First-principles data

* D03 Ta3W (210): r2SCAN work function Φ 4.1 eV
* SrMg2Pd [No. 63]: r2SCAN, from the Fermi surface direction-averaged plasma frequency 4.41 eV
* Mg6CdZnO8 [No. 123]: r2SCAN mass density 4.69 g cm⁻³, ΔE vs. competing phases 79 meV/atom, atomisation energy per atom 4.73 eV per atom
* Rh3ZnB [No. 221]: r2SCAN bulk elastic modulus 211 GPa